PBEsol on HSE06 geometries run on 4H-SiC [P63mc], B on Si's site next to Sc on Si's site, 4H polytype, charge -1, spin 1/2, on the hexagonal site of Si and the quasi-cubic site of Si, about Cs symmetry, nucleus: Si with 4 C at 1.87 to 1.90 Å, 1.88 Å from the atom with the most spin, mean of 2 alike (remark: the isotropic part lacks core polarization) finished: isotropic HFCC of ²⁹Si = 19.8 MHz, anisotropic HF interaction constant b for ²⁹Si (defined by A∥ = a + 2b) = -0.31 MHz